Relaxed structures from a DFT study of the gas-phase protolysis PtF6 + PH3 → Pt(PH2)F5 + HF

They can include metastable forms and fragments. Learned potentials proposed many of the starting structures.

A free molecule (5 F, 2 H, 1 P and 1 Pt atoms, triplet), relaxed in ωB97X-D3(BJ):
9
pbc="F F F"
Pt -0.559 0.018 0.428
F -1.666 0.134 1.983
F -2.082 -0.184 -0.631
F -0.643 1.878 0.218
F 0.973 0.222 1.501
F -0.442 -1.84 0.637
P 0.904 -0.102 -1.333
H 1.817 -1.17 -1.276
H 1.696 1.044 -1.527

The products' complex (6 F, 3 H, 1 P and 1 Pt atoms, triplet), relaxed in ωB97X-D3(BJ):
11
pbc="F F F"
Pt -0.63 -0.358 0.623
F -0.439 1.511 0.956
F -2.117 -0.396 1.837
F 0.539 -0.706 2.035
F -0.845 -2.183 0.31
F 1.089 2.156 -0.898
F -1.789 0.056 -0.782
P 1.13 -0.408 -0.868
H 0.494 2.169 -0.146
H 1.801 -1.648 -0.862
H 0.767 -0.192 -2.205

The reactants' complex (6 F, 3 H, 1 P and 1 Pt atoms, triplet), relaxed in ωB97X-D3(BJ):
11
pbc="F F F"
Pt 0.754 -0.981 -0.539
F 1.673 -0.47 1.005
F 0.7 0.858 -1.014
F -0.967 -0.642 0.45
F -0.2 -1.375 -2.082
F 2.365 -1.247 -1.455
F 0.771 -2.755 -0.019
P -1.231 1.362 0.596
H -1.383 2.717 0.2
H -2.352 1.132 1.404
H -0.131 1.401 1.454
